Simulation summary

ClN15O49Zn8 (#146) by DFT-HSE06 → calculated energy band gap 4.37 eV
LuPd (#62), NSP calculation by DFT-r2SCAN → calculated energy band gap 0.00 eV
Ge6La2Y (#25) by DFT-r2SCAN → E_f -0.67 eV per atom
LaTaO3(TeO3) (P21/m) by DFT-PBE → calculated lowest direct bandgap 3.25 eV
AlLiPt2 (#139) by DFT-r2SCAN → net magnetization 0.00 μB/atom
AsV2 (#139) by DFT-r2SCAN → cell volume per atom 14.6 Å3/atom
GeO6Si2 (#24) by DFT-PBE → E_f -2.38 eV per atom
CsCoO2 (Cc) by DFT-r2SCAN → E_f -1.41 eV per atom